Computed values

At the r2SCAN+D3(BJ) level, the point defect Sn_{Nb} in triclinic niobium oxide (Nb₂O₅) [P1̄] (1 out of 8) (remark: doubtful) shows a calculated widest gap near the Fermi level of 1.934 eV. In experiments on undoped Nb2O5 (U3O8 type), the band gap is 3.3 eV.